Calculated properties

| Compound | Symmetry | System | Theory | Remark | net spin within the atom's Voronoi cell [electrons] |
|---|---|---|---|---|---|
| monoclinic hafnium oxide | P21/c, No. 14 | complex formed by tin replacing hafnium and tantalum replacing hafnium (Sn_Hf–Ta_Hf), charge 0, spin 1/2, about C1 symmetry, nucleus: Sn with 7 O at 2.05 to 2.44 Å, part of the defect and with the most spin | r²SCAN on HSE06 geometries | this charge is never the stable one | 0.353 |